At the r2SCAN+rVV10 level, Hf3PSe3 (I4_132) shows a formation energy from the elements of -1.50 eV per atom.

According to r2SCAN, Sr3GeO5 (P4/ncc) has a formation energy from the elements of -2.79 eV per atom.